Calculated properties

- CaIn$_{12}$La$_{3}$ (space group P4/mmm), neutral La self-interstitial ($\mathrm{La_{i}}$), cell size N$_{atoms}$ = 32: DFT-PBEsol (remark: doubtful: a label or description may not fit the structure that was computed) D(E) averaged from about 0.4 eV below to about 0.4 eV above E$_{F}$ 0.508 states/eV per atom
- Mo$_{6}$NbTi (space group Amm2), neutral Mo vacancy (VMo) (site 4 of 4), cell size N$_{atoms}$ = 32: DFT-HSE06 D(E) averaged from about 0.4 eV below to about 0.4 eV above E$_{F}$ 0.599 states/eV per atom
- Re$_{3}$Ti$_{5}$ (space group Pmm2): DFT-PBEsol D(E) averaged from about 0.4 eV below to about 0.4 eV above E$_{F}$ 1.191 states/eV per atom, Hill shear modulus 81.58 GPa, Young's modulus (Voigt–Reuss–Hill average) 213.7 GPa, ν$_{H}$ 0.310, polycrystalline longitudinal elastic wave velocity v$_{l}$ 5.230 km/s, v$_{t}$ (polycrystal) 2.746 km/s
- Au$_{4}$Bi$_{2}$Ge (space group P2$_{1}$/m), neutral Au-on-Bi antisite defect (AuBi) (next to 6 Au and 1 Ge), cell size N$_{atoms}$ = 28: DFT-PBEsol D(E) averaged from about 0.4 eV below to about 0.4 eV above E$_{F}$ 0.400 states/eV per atom
- Al$_{2}$TiW$_{5}$ (space group P-4m2): DFT-PBEsol D(E) averaged from about 0.4 eV below to about 0.4 eV above E$_{F}$ 0.552 states/eV per atom
- Y4GaN3 (space group P63/mmc): DFT-HSE06 D(E) averaged from about 0.4 eV below to about 0.4 eV above E$_{F}$ 0.193 states/eV per atom
- As$_{3}$Sr$_{5}$ (space group P6$_{3}$/mcm): DFT-PBEsol D(E) averaged from about 0.4 eV below to about 0.4 eV above E$_{F}$ 0.274 states/eV per atom
- RuPtAl2 (space group P4/mmm), Au substituting for Pt, 1 in 8: DFT-r2SCAN D(E) averaged from about 0.4 eV below to about 0.4 eV above E$_{F}$ 0.204 states/eV per atom
- AuCo$_{2}$S$_{4}$ (space group I4$_{1}$/amd), Mn substituting for Co (MnCo), on 1 of 8 sublattice sites: DFT-r2SCAN D(E) averaged from about 0.4 eV below to about 0.4 eV above E$_{F}$ 0.354 states/eV per atom, spin polarisation of the electronic states near the Fermi level 3.62 %, net μ$_{spin}$ per cell 2.62 μB, maximum local spin moment 2.975 μB
- ScIn (space group P4/mmm), neutral Sc-on-In antisite, 32-atom cell: DFT-PBEsol D(E) averaged from about 0.4 eV below to about 0.4 eV above E$_{F}$ 0.947 states/eV per atom
- Ge$_{3}$Hf$_{3}$Ni$_{2}$ (space group Cmcm), Zr substituting for Hf (ZrHf) (9-fold site), 16.7% Zr doping: TM D(E) averaged from about 0.4 eV below to about 0.4 eV above E$_{F}$ 0.544 states/eV per atom
- Pt$_{3}$S$_{3}$Se$_{7}$Sn$_{2}$ (space group P3m1), neutral Pt self-interstitial ($\mathrm{Pt_{i}}$), cell size N$_{atoms}$ = 45: DFT (LDA) (remark: doubtful: the cells may differ in a second way, such as a distortion that only some of them made, so their differences needn't come from the stated change) D(E) averaged from about 0.4 eV below to about 0.4 eV above E$_{F}$ 0.221 states/eV per atom
- AgAlCuSc (space group F-43m): DFT-PBEsol D(E) averaged from about 0.4 eV below to about 0.4 eV above E$_{F}$ 0.402 states/eV per atom
- Pt5S5Se4Te (space group P3m1), neutral Se vacancy (site 4 of 4), 45-atom cell: r²SCAN+D3(BJ) D(E) averaged from about 0.4 eV below to about 0.4 eV above E$_{F}$ 0.272 states/eV per atom
- ordered Zr$_{0.5}$Ti$_{0.5}$Se$_{2}$ (space group P2/m), Ca substituting for Ti (CaTi), on 1 of 4 sublattice sites: OFR2 D(E) averaged from about 0.4 eV below to about 0.4 eV above E$_{F}$ 0.333 states/eV per atom
- GaAlBi2 (space group R3m), Te substituting for Bi (next to 3 Al and 1 Ga), 1 in 14: DFT-HSE06 D(E) averaged from about 0.4 eV below to about 0.4 eV above E$_{F}$ 0.119 states/eV per atom
- In$_{3}$PSb$_{2}$ (space group P-3m1): MS-PBEl D(E) averaged from about 0.4 eV below to about 0.4 eV above E$_{F}$ 0.476 states/eV per atom
- Al$_{4}$Fe$_{8}$U (space group C2/m), neutral Al-on-Fe antisite defect (AlFe) (site 2 of 2), cell size N$_{atoms}$ = 26: DFT-r2SCAN (remark: doubtful) D(E) averaged from about 0.4 eV below to about 0.4 eV above E$_{F}$ 0.605 states/eV per atom, spin polarisation of the electronic states near the Fermi level -27.94 %, net μ$_{spin}$ per cell 25.09 μB, maximum local spin moment 2.746 μB
- Ba$_{5}$InSi$_{2}$ (space group Fmmm): DFT-HSE06 D(E) averaged from about 0.4 eV below to about 0.4 eV above E$_{F}$ 0.678 states/eV per atom
- Zr2PdSb3 (space group P-4m2): DFT-r2SCAN D(E) averaged from about 0.4 eV below to about 0.4 eV above E$_{F}$ 0.480 states/eV per atom
- Nb4InTe4Se4 (space group F-43m), neutral Nb-on-Se antisite, 52-atom cell: r²SCAN+SOC (remark: doubtful: the cells may differ in a second way, such as a distortion that only some of them made, so their differences needn't come from the stated change) D(E) averaged from about 0.4 eV below to about 0.4 eV above E$_{F}$ 0.428 states/eV per atom
- NiSi$_{2}$ (space group Fm-3m), Na substituting for Ni (NaNi), on 1 of 8 sublattice sites: optB88-vdW D(E) averaged from about 0.4 eV below to about 0.4 eV above E$_{F}$ 0.289 states/eV per atom
- Cu$_{4}$PtTi (space group F-43m), Ta substituting for Ti (TaTi), on 1 of 4 sublattice sites: DFT-PBEsol D(E) averaged from about 0.4 eV below to about 0.4 eV above E$_{F}$ 0.485 states/eV per atom
- Au$_{6}$Ge$_{3}$Sr$_{2}$ (space group P31m), Ag substituting for Au (AgAu) (3-fold site), on 1 of 18 sublattice sites: HSE12s D(E) averaged from about 0.4 eV below to about 0.4 eV above E$_{F}$ 0.350 states/eV per atom